Computed values

Q: What does r2SCAN meta-GGA give for ZnBa2N2 (I4/mmm, #139)?
A: The D_calc is 5.43 g/cc, the energy above the lowest-energy combination of other phases is -63 meV/atom and the cohesive energy Ec is 3.64 eV atom⁻¹.

Task: estimate the r2SCAN meta-GGA result for Mn2CeSi2 (I4/mmm, #139).
Answer: D_calc 5.71 g/cc, energy above the lowest-energy combination of other phases -67 meV/atom, cohesive energy Ec 4.56 eV atom⁻¹ and electronic DOS g(EF) 0.81 per eV per atom

Q: What does r2SCAN+rVV10 give for Y5SbSe4 (Immm, #71)?
A: The D_calc is 5.90 g/cc, the energy above the lowest-energy combination of other phases is 11 meV/atom, the cohesive energy Ec is 5.44 eV atom⁻¹ and the electronic DOS g(EF) is 0.47 per eV per atom.

Task: estimate the r2SCAN+U result for CrSbO4 (Cmmm, #65).
Answer: D_calc 6.09 g/cc and energy above the lowest-energy combination of other phases 10 meV/atom

Q: What does r2SCAN meta-GGA give for IrGa2Si2 (C2/m)?
A: The D_calc is 8.13 g/cc, the energy above the lowest-energy combination of other phases is 115 meV/atom, the cohesive energy Ec is 4.67 eV atom⁻¹ and the electronic DOS g(EF) is 0.19 per eV per atom.

Q: What does vdW-DF-cx give for AlZnCa3 (Cmcm, #63)?
A: The D_calc is 2.55 g/cc, the energy above the lowest-energy combination of other phases is 24 meV/atom and the electronic DOS g(EF) is 0.61 per eV per atom.

Q: What does r2SCAN meta-GGA give for Y3SiS2 (Immm)?
A: The D_calc is 4.39 g/cc, the energy above the lowest-energy combination of other phases is -7 meV/atom, the cohesive energy Ec is 5.70 eV atom⁻¹ and the electronic DOS g(EF) is 0.26 per eV per atom.

Task: estimate the r2SCAN meta-GGA result for InAgBa2O4 (P4/mmm, #123).
Answer: D_calc 6.27 g/cc, energy above the lowest-energy combination of other phases 14 meV/atom and cohesive energy Ec 4.64 eV atom⁻¹

Task: estimate the r2SCAN+rVV10 result for MgAg2GeO4 (I-4, #82).
Answer: D_calc 5.77 g/cc, energy above the lowest-energy combination of other phases 57 meV/atom and cohesive energy Ec 4.46 eV atom⁻¹

Q: What does r2SCAN meta-GGA give for Tb2H4Se (R-3m, #166)?
A: The D_calc is 7.50 g/cc and the energy above the lowest-energy combination of other phases is -6 meV/atom.

Q: What does r2SCAN+U give for BiNiO5As (P-1, #2)?
A: The D_calc is 6.71 g/cc and the energy above the lowest-energy combination of other phases is -12 meV/atom.

Q: What does r2SCAN meta-GGA give for AgAu7 (Fm-3m)?
A: The D_calc is 17.57 g/cc, the energy above the lowest-energy combination of other phases is 1 meV/atom, the cohesive energy Ec is 3.35 eV atom⁻¹ and the electronic DOS g(EF) is 0.25 per eV per atom.

Task: estimate the r2SCAN+rVV10 result for Bi2Sr3BaO (I4mm, #107).
Answer: D_calc 6.06 g/cc, energy above the lowest-energy combination of other phases -2 meV/atom and cohesive energy Ec 4.04 eV atom⁻¹

Q: What does r2SCAN meta-GGA give for HgAg2GeSeS3 (Cm, #8)?
A: The D_calc is 5.77 g/cc, the energy above the lowest-energy combination of other phases is 14 meV/atom and the cohesive energy Ec is 2.96 eV atom⁻¹.

Task: estimate the r2SCAN+rVV10 result for Mn3Fe (Pmmm).
Answer: D_calc 7.04 g/cc, energy above the lowest-energy combination of other phases 36 meV/atom, cohesive energy Ec 3.79 eV atom⁻¹ and electronic DOS g(EF) 0.61 per eV per atom

Q: What does r2SCAN+U give for Cu2VO5 (P21/c)?
A: The D_calc is 4.19 g/cc.

Task: estimate the r2SCAN meta-GGA result for MoW6 (R-3, #148).
Answer: D_calc 17.92 g/cc, energy above the lowest-energy combination of other phases 4 meV/atom, cohesive energy Ec 7.63 eV atom⁻¹ and electronic DOS g(EF) 0.40 per eV per atom

Task: estimate the r2SCAN meta-GGA result for Sn7Ni3 (Im-3m, #229).
Answer: D_calc 8.20 g/cc, energy above the lowest-energy combination of other phases 166 meV/atom, cohesive energy Ec 3.64 eV atom⁻¹ and electronic DOS g(EF) 0.56 per eV per atom

Task: estimate the r2SCAN meta-GGA result for chalcopyrite GaCuSe2.
Answer: D_calc 5.55 g/cc, energy above the lowest-energy combination of other phases -43 meV/atom and cohesive energy Ec 3.52 eV atom⁻¹
Experiment gives it a density of 5.56 g/cm³ (chalcopyrite) and a cohesive energy of 3.456 eV per atom (heat of atomization).

Q: What does r2SCAN meta-GGA give for LiLa3Ir8 (R3m)?
A: The D_calc is 14.73 g/cc, the energy above the lowest-energy combination of other phases is 34 meV/atom, the cohesive energy Ec is 6.47 eV atom⁻¹ and the electronic DOS g(EF) is 0.99 per eV per atom.

Q: What does r2SCAN+rVV10 give for InCdAsS (R3m, #160)?
A: The D_calc is 5.20 g/cc, the energy above the lowest-energy combination of other phases is 20 meV/atom and the cohesive energy Ec is 3.08 eV atom⁻¹.

Task: estimate the r2SCAN meta-GGA result for Cs2LiLaB2O6 (Pbcm, #57).
Answer: D_calc 4.59 g/cc, energy above the lowest-energy combination of other phases -43 meV/atom and cohesive energy Ec 5.74 eV atom⁻¹

Task: estimate the r2SCAN meta-GGA result for CaCu4In (F-43m).
Answer: D_calc 7.33 g/cc, energy above the lowest-energy combination of other phases 20 meV/atom, cohesive energy Ec 3.53 eV atom⁻¹ and electronic DOS g(EF) 0.45 per eV per atom

Task: estimate the r2SCAN+U result for VPaO5 (C2/c, #15).
Answer: D_calc 5.03 g/cc and energy above the lowest-energy combination of other phases -12 meV/atom

Q: What does r2SCAN meta-GGA give for GaEr2Te (C2/m, #12)?
A: The D_calc is 8.09 g/cc, the energy above the lowest-energy combination of other phases is 217 meV/atom and the electronic DOS g(EF) is 0.55 per eV per atom.

Q: What does r2SCAN meta-GGA give for Al2SrS4 (Cccm, #66)?
A: The D_calc is 2.70 g/cc, the energy above the lowest-energy combination of other phases is 9 meV/atom and the cohesive energy Ec is 4.66 eV atom⁻¹.

Q: What does DFT (PBEsol) give for CaRhBi2 (P4/nmm)?
A: The D_calc is 9.46 g/cc, the energy above the lowest-energy combination of other phases is 16 meV/atom and the electronic DOS g(EF) is 0.76 per eV per atom.

Q: What does r2SCAN+U give for O3-TiNaO2?
A: The D_calc is 3.87 g/cc and the energy above the lowest-energy combination of other phases is -25 meV/atom.

Q: What does r2SCAN meta-GGA give for L12 AgCu3 (Pm-3m, #221)?
A: The D_calc is 9.58 g/cc, the energy above the lowest-energy combination of other phases is 101 meV/atom, the cohesive energy Ec is 3.54 eV atom⁻¹ and the electronic DOS g(EF) is 0.29 per eV per atom.

Task: estimate the r2SCAN meta-GGA result for Ta3B4 (Immm, #71).
Answer: D_calc 13.47 g/cc, energy above the lowest-energy combination of other phases 0 meV/atom and electronic DOS g(EF) 0.24 per eV per atom
Measurements on it find a density of 13.5 g/cm³ (D7b, orthorhombic).

Task: estimate the r2SCAN+U result for FeAs2O6 (P-31m).
Answer: D_calc 5.47 g/cc and energy above the lowest-energy combination of other phases -22 meV/atom

Task: estimate the r2SCAN meta-GGA result for IrMn3Zr2 (R-3m, #166).
Answer: D_calc 9.14 g/cc, energy above the lowest-energy combination of other phases -28 meV/atom, cohesive energy Ec 5.17 eV atom⁻¹ and electronic DOS g(EF) 0.80 per eV per atom